1. ScVO3 (R-3): r2SCAN lattice constant a 5.178 Å, cell length c 14.05 Å, mass per unit volume 4.395 g cm⁻³, ⟨dNN⟩ 2.014 Å, shortest interatomic distance d_min 2.008 Å
2. M'-yttrium tantalate (P2/c), Ca substituting for Y (CaY), 1/4 substitution: PBEsol energy of substitution 4.1 eV
3. monoclinic C2 Mg1 N4 Zn1 (P2/m): DSH computed energy gap 4.8 eV
4. orthorhombic zirconium palladium silicide (ZrPdSi) (Pnma), Ta substituting for Zr (TaZr), 1/8 substitution: HSE06 energy of substitution 1.3 eV